Task: estimate the HSE06 result for Na2HfSe3 (space group C2/c).
Answer: calculated direct band gap 2.72 eV

Q: What does r2SCAN give for ZnLiP (space group P4/nmm)?
A: The calculated band gap is 1.08 eV.
When ZnLiP (F-43m) is measured, the band gap is 2.04 eV (direct).

Task: estimate the G0W0 with spin-orbit coupling result for Tl3PO4 (space group P63).
Answer: calculated band gap 3.96 eV

Q: What does HSE06 give for In3AgSe5 (space group C222)?
A: The calculated band gap is 1.03 eV.

Q: What does r²SCAN+rVV10 give for Hg5O (space group P-3m1)?
A: The ρ is 13.86 g cm⁻³, the E_coh per atom is 1.18 eV per atom and the density of states at the Fermi energy is 0.38 per eV per atom.

Task: estimate the r²SCAN+rVV10 result for BiAuK2 (space group Cmcm).
Answer: net magnetic moment μ 0.00 μ_B/atom

Task: estimate the r2SCAN result for Sr3Sc2O5I2 (space group Cmcm).
Answer: electronic part of the relative permittivity at the r²SCAN level 4.00

Q: What does r2SCAN give for InBe2Ti2C2 (space group R-3m)?
A: The ρ is 5.22 g cm⁻³ and the density of states at the Fermi energy is 0.322 per eV per atom.

Q: What does r²SCAN, of the electrons alone, at long wavelengths give for CaSrICl3 (space group P21)?
A: The birefringence δ is 0.037 and the refraction index is 1.803.

Q: What does r²SCAN+rVV10, with faces that a learned potential relaxed and DFT didn't give for Cd3Sc3CN (space group P3m1)?
A: The formation energy of a 5 nm nanoparticle from MLIP-relaxed slabs (no DFT relaxation) is -0.669 eV per atom.

Task: estimate the an optimally tuned hybrid (PBE-based, with a spin-orbit correction) result for Tl3OBr (space group P63/mmc).
Answer: excess of the minimum direct energy gap over Eg as predicted by the optimally tuned hybrid 0.00 eV

Q: What does r2SCAN give for Mn2SeS (space group R-3m)?
A: The net magnetic moment μ is 0.00 μ_B/atom.

Q: What does r2SCAN give for PbMgBa (space group P4/nmm)?
A: The formation energy is -0.65 eV per atom.

Task: estimate the r²SCAN+rVV10 result for Mo2ScTlO8 (space group P-3m1).
Answer: mean atomic volume 17.6 Å^3/atom

Task: estimate the r²SCAN+rVV10 result for Li6GeSi (space group P21/m).
Answer: net magnetic moment μ 0.00 μ_B/atom

Q: What does r²SCAN with independent particles and HSE06's gap give for NaSbO2 (space group C2/c)?
A: The independent-particle electronic dielectric constant is 4.16, the variation of the optical absorption onset with polarisation is 0.99 eV, the theoretical maximum solar cell efficiency for a film 500 nm thick is 8.3 % and the linear absorption coefficient at a wavelength of 589 nm is 0.00 per μm.

Task: estimate the PBEsol result for SnRhK3 (space group P4/nmm).
Answer: net magnetic moment μ 0.00 μ_B/atom

Q: What does r2SCAN give for BeNiSi (space group Pnma) (spin-unpolarized)?
A: The formation energy is -0.29 eV per atom.

Task: estimate the r²SCANh result for NaAg(IO3)2 (space group R3).
Answer: calculated direct band gap 4.33 eV and ρ 5.01 g cm⁻³

Q: What does HSE06 give for Y2O2(O2) (space group C2/m)?
A: The calculated direct band gap is 4.31 eV.

Q: What does r²SCAN with independent particles and HSE06's gap give for Sb16O23 (space group P-421m) (gap: HSE06, wavelength: 589, thickness: 500)?
A: The variation of the optical absorption onset with polarisation is 0.12 eV, the linear absorption coefficient at a wavelength of 589 nm is 0.00 per μm, the theoretical maximum solar cell efficiency for a film 500 nm thick is 3.4 %, the independent-particle electronic dielectric constant is 4.50 and the Abbe number is 14.8.

Q: What does r2SCAN give for KC4N3 (space group Pmmn)?
A: The static relative permittivity is 4.9.

Task: estimate the r2SCAN result for CuGe2P2 (space group P1).
Answer: net magnetic moment μ 0.00 μ_B/atom

Task: estimate the r2SCAN result for CoFeMnTi (space group F-43m).
Answer: net magnetic moment μ 1.26 μ_B/atom